formula	case	functional	remark	²⁵Mg isotropic hyperfine coupling constant [MHz]	anisotropic ²⁵Mg hyperfine coupling constant b (A∥ = a + 2b) [MHz]
rock-salt magnesia	Ti–vacancy defect pair (TiMg–VO), charge -1, spin 3/2, about C4v symmetry, nucleus: Mg with 5 O at 2.12 to 2.13 Å, 3.92 Å from the atom with the most spin	HSE06	the isotropic part lacks core polarization	5.35	0.17